We ran r²SCAN+rVV10 on Rb2VSe3 [Fmmm] and found that its average volume per atom is 37 Å³/atom.
When K2Pd [Fm-3m] is calculated with r²SCAN+rVV10, the density is 2.72 g/cm3 and the energy of cohesion is 1.95 eV per atom.
When the (001) surface of YZr2VO8 [P2/c] is calculated with r²SCAN, the surface energy σ is 0.8 J/m².
We ran r²SCAN on La2Pd4Zn3 [Cmce] and found that its E_f is -0.7 eV per atom.
When strontium arsenide (Sr₃As₄) [Fdd2, #43] is calculated with r²SCAN+rVV10, the hydrogenic donor ionization energy E_D is 26.1 meV, the a_B* of a hydrogen-like donor is 17.7 Å and the static dielectric constant for point-charge screening is 15.5.
When a neutral N monovacancy in strontium nitride (Sr₂N) [R3̄m, #166] (N-rich) is calculated with r²SCAN+rVV10, the defect formation enthalpy ΔH_f is 2.4 eV.
When gallium tin antimonide (GaSn₂Sb) [I4̄2d, #122] is calculated with r²SCAN+rVV10, the density is 5.59 g/cm3, the formation energy with respect to competing phases is 82 meV/atom, the energy of cohesion is 3.21 eV per atom and the density of states at the Fermi level is 0.01 per eV per atom.
When HfScO₃F [P2₁/c, #14] is calculated with r²SCAN+rVV10, the G is 85 GPa and the Young's modulus is 220 GPa.
When radium niobium oxide (Ra₄Nb₆O₁₃) [I4mm, #107] is calculated with r²SCAN, the computed bandgap energy is 0.0 eV.
When the (021) facet of ThSiO [Cmcm, #63] is calculated with RPBE, the RPBE-calculated nitrogen adsorption energy ΔE_N* is -0.83 eV.
When chromium phosphide (Cr₂P) [P2₁/m, #11] is calculated with r²SCAN, the incompressibility is 57 GPa.
When the (101̄4) facet of potassium erbium sulfide (KErS₂) [R3̄m, #166] is calculated with r²SCAN (remark: 4f levels left out), the E_vac − E_VBM is 5.0 eV.